DFT results

La4Co2In5 (space group P2/m) was studied in r²SCAN, where its saturation magnetization equals 0.054 T and its electron spin polarisation at ε_F equals -20 %.
Ba8AuGa2 (space group C2/m, no. 12) was studied in r²SCAN, where its 11 component of the elastic stiffness tensor in Voigt notation equals 21.4 GPa, its 12 component of the elastic stiffness tensor in Voigt notation equals 11.9 GPa, its 13 component of the elastic stiffness tensor in Voigt notation equals 10.8 GPa, its 22 component of the elastic stiffness tensor in Voigt notation equals 28.0 GPa, its 23 component of the elastic stiffness tensor in Voigt notation equals 10.4 GPa and its 33 component of the elastic stiffness tensor in Voigt notation equals 23.9 GPa.
Ni4PdPt (space group C2/m, no. 12) was studied in r²SCAN, where its μ_Pd equals 0.30 μ_B and its μ_Pt equals 0.37 μ_B.
Ba5As2 (space group C2/c, no. 15) was studied in r²SCAN+rVV10, where its relative change in magnetic moment per unit volumetric strain, (dM/M)/(dV/V) equals 0.21 and its bulk modulus (K) equals 19.2 GPa.
ZrTa(PO4)3 (space group R3c, no. 161) was studied in r²SCAN shifted to the HSE06 gap, where its ordinary refractive index at 589 nm equals 1.72 and its refractive index n in the crystallographic c direction at λ = 589 nm equals 1.71.
Within r²SCAN, RbLi2H3 (space group I4/mmm, no. 139) is found to have an energy spacing of the two uppermost valence bands of 1.96 eV.
Mg5Zn (space group Cm, no. 8) was studied in r²SCAN, where its 11 component of the elastic stiffness tensor in Voigt notation equals 69.2 GPa, its 12 component of the elastic stiffness tensor in Voigt notation equals 28.9 GPa, its 13 component of the elastic stiffness tensor in Voigt notation equals 30.6 GPa, its 22 component of the elastic stiffness tensor in Voigt notation equals 59.1 GPa, its 23 component of the elastic stiffness tensor in Voigt notation equals 39.8 GPa and its 33 component of the elastic stiffness tensor in Voigt notation equals 60.6 GPa.
Ce3W2N6 (space group I4/mmm, no. 139) was studied in r²SCAN, where its ⟨q_Bader⟩(Ce) equals 1.86 e, its ⟨q_Bader⟩(W) equals 2.04 e and its ⟨q_Bader⟩(N) equals -1.61 e.